Simulation summary

r2SCAN+rVV10 gives Ca2PbGeTe4 (Cmmm) a heat of formation of -1.07 eV atom⁻¹.

G0W0 with spin-orbit coupling gives Be2GeO4 (I-42d) a calculated electronic band gap of 7.19 eV.

r²SCAN predicts that the (211) surface of GdBiCr2O6 (Pmc21) has a surface energy per unit area of 1.49 J m-2.

r²SCAN gives NiIr2Zn (I4/mmm) a net magnetic moment μ of 0.47 μB/atom.

r2SCAN+rVV10 predicts that NaYCd2Te2Se2 (R-3m) has a heat of formation of -1.18 eV atom⁻¹.

HSE gives GeSbSe (C2/m) a calculated minimum direct energy gap of 1.14 eV.

linear response in r2SCAN gives Sc3GaN (Pm-3m) an EPC constant λ of 0.19.

r²SCAN gives calcium metagermanate (Imma) a net magnetic moment μ of 0.00 μB/atom.